Calculated properties

YZr3N4 (space group Pm-3m, No. 221), Hf_Zr defect, 1 in 12 | DFT-PBEsol | electronic density of states near the Fermi level (within about 0.4 eV): 0.289 states/eV per atom